Calculated properties

Formula & Symmetry & Case & Theory & Vibrational energy ħω of I in the fixed host (lowest of three modes) [meV] & Vibrational energy ħω of I in the fixed host (middle of three modes) [meV] & Vibrational energy ħω of I in the fixed host (highest of three modes) [meV] \\
\hline
IrSi & Pnma & one I atom captured by the Ir monovacancy, I next to 6 Si and 4 Ir & DFT-r2SCAN & 15 & 19 & 20 \\